Calculated properties

Nb on Mo's site beside O on S's site in free-standing monolayer 2H-MoS2 was studied in HSE, where its most stable charge with Fermi level in mid gap equals -1 e, its highest stable charge equals 0.00 e and its lowest stable charge equals -1 e.
substitutional Mn on the W site in freestanding 2H-WSe<sub>2</sub> monolayer was studied in HSE, where its most stable charge with Fermi level in mid gap equals 0.00 e, its highest stable charge equals 1 e and its lowest stable charge equals -1 e.
substitutional Co on the S site in freestanding 2H-WS<sub>2</sub> monolayer was studied in r2SCAN+rVV10, where its most stable charge with Fermi level in mid gap equals 0.00 e.